Formula  Space group  Case  Method  Result
CaMg2Mn2O7  Cmc2_1, #36  -  DFT (r2SCAN)  largest spin moment on one atom 2.890 μB
CsTaS3  P6_3mc, #186  +1% (0001) biaxial strain  DFT-PBEsol  energy relative to the unstrained cell 0.647 meV/atom; mean in-plane stress, positive in tension 0.377 GPa